Calculated properties

manganese iron cobalt silicide (MnFeCo6Si8) (R3, no. 146) by revPBE (remark: doubtful: it includes the strain energy of another functional's geometry) -> energy of mixing from FeCo3Si4 and MnCo3Si4 in the R3 structure 1.823 meV/atom